First-principles data

According to r2SCAN, Liᵢ in monoclinic hafnia (charge +1) has a net Bader charge of one hafnium atom located 2.6 Å from the centre of the defect of 2.63 e, a net Bader charge of one hafnium atom located 2.8 Å from the centre of the defect of 2.63 e, a net Bader charge of one oxygen atom located 2.8 Å from the centre of the defect of -1.36 e, a net Bader charge of one oxygen atom located 2.9 Å from the centre of the defect of -1.36 e, a net Bader charge of one hafnium atom located 2.9 Å from the centre of the defect of 2.65 e and a net Bader charge of one hafnium atom located 3.0 Å from the centre of the defect of 2.65 e.